DFT results

Calculations on K2MgHfS4 [I-42m] with r2SCAN+rVV10 yield a mass density of 3.46 g/cm3, a formation energy with respect to competing phases of 101 meV/atom and a cohesive energy of 4.46 eV per atom.